Computed values

La$_2$Pd$_4$P$_3$ (space group C2), neutral phosphorus on the palladium site (P$_{\mathrm{Pd}}$) (4-fold site), relative to the pure elements, supercell of 36 atoms
functional: TM
remark: doubtful: it includes the strain energy of another functional's geometry
ΔE$_f$: 2.01 eV

Mg3Rh3Ge (space group R-3m), neutral Ge vacancy, 28-atom cell, from the pure elements
functional: OFR2
remark: doubtful: it includes the strain energy of another functional's geometry
ΔE$_f$: 3.51 eV

Al$_8$PAs$_5$Sb$_2$ (space group Pm), neutral arsenic on the aluminum site (As$_{\mathrm{Al}}$) (site 2 of 8), relative to the pure elements, supercell of 48 atoms
functional: HSE06
remark: doubtful: it includes the strain energy of another functional's geometry
ΔE$_f$: 2.68 eV

tantalum phosphide (space group I4$_1$md), neutral aluminum at an interstitial site (Al$_{\mathrm{i}}$), P-rich environment, 36 atoms per supercell
functional: HSE06
remark: doubtful: it includes the strain energy of another functional's geometry
ΔE$_f$: 3.89 eV

BaCa$_3$Pd$_8$ (space group P3m1), neutral calcium on the palladium site (Ca$_{\mathrm{Pd}}$) (site 1 of 4), relative to the pure elements, supercell of 36 atoms
functional: r2SCAN+SOC
ΔE$_f$: 0.69 eV

Ru2CuAl3 (space group P4/nmm), neutral B interstitial, 24-atom cell, from the pure elements
functional: r2SCAN+SOC
remark: doubtful: it includes the strain energy of another functional's geometry
ΔE$_f$: 3.23 eV

TaWSSe3 (space group P3m1), neutral Ta vacancy (next to 6 Se), 36-atom cell, from the pure elements
functional: r2SCAN
remark: doubtful: it includes the strain energy of another functional's geometry
ΔE$_f$: 4.38 eV

NiCu (space group P6$_3$/mmc), neutral copper vacancy (V$_{\mathrm{Cu}}$), Cu-rich environment, 36 atoms per supercell
functional: r2SCAN
ΔE$_f$: 1.31 eV

In3Ga3P2As4 (space group P3m1), neutral Ga vacancy (site 2 of 3), 48-atom cell, from the pure elements
functional: PBEsol
remark: doubtful
ΔE$_f$: 2.92 eV

Hf$_2$S$_3$Se (space group Pm), neutral sulfur self-interstitial (S$_{\mathrm{i}}$), relative to the pure elements, supercell of 24 atoms
functional: rVV10
ΔE$_f$: 1.32 eV

Li$_2$MnZrSe$_4$ (space group P2/m), neutral manganese vacancy (V$_{\mathrm{Mn}}$), relative to the pure elements, supercell of 32 atoms
functional: MACE-MPA-0 (machine-learned potential)
remark: not the ground state
ΔE$_f$: 0.77 eV

Ca$_2$Ir$_2$GaSi (space group P4mm), neutral oxygen at an interstitial site (O$_{\mathrm{i}}$), relative to the pure elements, supercell of 24 atoms
functional: SevenNet-0 (machine-learned potential)
remark: doubtful
ΔE$_f$: -3.77 eV

Zn$_3$GaAl$_{12}$ (space group P4/mmm), neutral zinc vacancy (V$_{\mathrm{Zn}}$) (site 1 of 2), relative to the pure elements, supercell of 32 atoms
functional: r2SCAN+rVV10
remark: doubtful: it includes the strain energy of another functional's geometry
ΔE$_f$: 0.70 eV

PtAu$_4$ (space group I4/m), neutral gold vacancy (V$_{\mathrm{Au}}$), Pt-rich environment, 30 atoms per supercell
functional: OFR2
remark: doubtful: it includes the strain energy of another functional's geometry
ΔE$_f$: 0.92 eV

Cd$_5$B$_3$O$_9$Cl (space group Cm), neutral cadmium vacancy (V$_{\mathrm{Cd}}$) (next to 2 Cl and 4 O), relative to the pure elements, supercell of 36 atoms
functional: PBEsol
ΔE$_f$: 4.37 eV

tetragonal Ba2TiMoO6 (space group No. 139), neutral interstitial B atom (B(i)), vs. pure elements, 30 atoms/cell
functional: SCAN+rVV10
remark: doubtful: it includes the strain energy of another functional's geometry
ΔE$_f$: 6.75 eV

mercury(II) oxide (space group C2/c), neutral oxygen vacancy (V$_{\mathrm{O}}$), Hg-rich environment, 36 atoms per supercell
functional: r2SCAN+D3(BJ)+SOC
remark: doubtful: it includes the strain energy of another functional's geometry
ΔE$_f$: 0.43 eV

Pb$_7$S$_5$SeTe (space group Imm2), neutral selenium self-interstitial (Se$_{\mathrm{i}}$), relative to the pure elements, supercell of 28 atoms
functional: optB88-vdW
remark: doubtful: it includes the strain energy of another functional's geometry
ΔE$_f$: 1.63 eV

Ti$_2$Pt$_2$Pd (space group P4/mbm), neutral palladium vacancy (V$_{\mathrm{Pd}}$), relative to the pure elements, supercell of 30 atoms
functional: PET-OMat-S (machine-learned potential)
ΔE$_f$: 1.92 eV

Zn$_3$Sn$_2$O$_7$ (space group Cmc2$_1$), neutral hydrogen at an interstitial site (H$_{\mathrm{i}}$), relative to the pure elements, supercell of 48 atoms
functional: r2SCAN+D3(BJ)-ATM
ΔE$_f$: 0.87 eV

CaZn$_2$P$_2$ (space group P$\bar{3}$m1), neutral zinc vacancy (V$_{\mathrm{Zn}}$), relative to the pure elements, supercell of 30 atoms
functional: SevenNet-l3i5 (machine-learned potential)
ΔE$_f$: 1.42 eV

Mg2GaGe (space group P21/m), neutral Ga interstitial, 32-atom cell, from the pure elements
functional: r2SCAN
ΔE$_f$: 1.43 eV

Ca2Cu3Ge (space group P63/mmc), neutral Ca vacancy, 36-atom cell, from the pure elements
functional: LDA
remark: doubtful: it includes the strain energy of another functional's geometry
ΔE$_f$: 1.96 eV

Ta$_2$NbMo$_3$ (space group P4/mmm), neutral molybdenum on the tantalum site (Mo$_{\mathrm{Ta}}$), relative to the pure elements, supercell of 24 atoms
functional: PET-OMAD-S (machine-learned potential)
ΔE$_f$: 0.19 eV

Sc$_4$AsSb$_3$ (space group Cmmm), neutral antimony on the arsenic site (Sb$_{\mathrm{As}}$), relative to the pure elements, supercell of 32 atoms
functional: PET-OMat-S (machine-learned potential)
ΔE$_f$: 0.74 eV

Ti$_2$AlC (space group R$\bar{3}$m), neutral aluminum vacancy (V$_{\mathrm{Al}}$), relative to the pure elements, supercell of 28 atoms
functional: PBEsol
ΔE$_f$: 2.31 eV

Ga3AlP3As (space group Pm), neutral Ga-on-P antisite (next to 2 Al and 2 Ga), 32-atom cell, from the pure elements
functional: HSE06
remark: doubtful: it includes the strain energy of another functional's geometry
ΔE$_f$: 3.64 eV

Ti$_6$ZnTe$_2$ (space group P$\bar{6}$2m), neutral titanium vacancy (V$_{\mathrm{Ti}}$) (11-fold site), relative to the pure elements, supercell of 27 atoms
functional: r2SCAN
ΔE$_f$: 1.37 eV

LiTcF$_6$ (space group Fm$\bar{3}$m), neutral lithium on the technetium site (Li$_{\mathrm{Tc}}$), relative to the pure elements, supercell of 32 atoms
functional: r2SCAN
ΔE$_f$: 8.87 eV

Pt$_5$NiAl$_9$ (space group P3m1), neutral aluminum vacancy (V$_{\mathrm{Al}}$) (site 4 of 9), relative to the pure elements, supercell of 45 atoms
functional: r2SCAN+rVV10
ΔE$_f$: 2.47 eV

TiTaNi2Si2 (space group Amm2), neutral Ti vacancy, 24-atom cell, from the pure elements
functional: MS-B86bl
remark: doubtful: it includes the strain energy of another functional's geometry
ΔE$_f$: 2.93 eV

Sr$_2$Sb$_2$O$_2$S$_3$ (space group C2/m), neutral antimony self-interstitial (Sb$_{\mathrm{i}}$), relative to the pure elements, supercell of 27 atoms
functional: PBEsol
ΔE$_f$: 3.31 eV